Calculated properties

tetragonal AgLaMgSn2 (space group I-4m2, #119) / r2SCAN-L / heat of formation: -0.5 eV/atom
trigonal NbS5SeSn2 (space group P3m1, #156), ε = -2.25% along [11-20], all other strain components zero / TM / calculated bandgap: 0.0 eV
tetragonal Pt6SbSi (space group P4/mmm, #123) / MACE-MPA-0 (machine-learned potential) (remark: without LO-TO splitting) / top zone-centre optical mode: 187 1/cm
trigonal Al4Ga3InN8 (space group P3m1, #156) / r²SCAN / volume per atom: 11 Å³/atom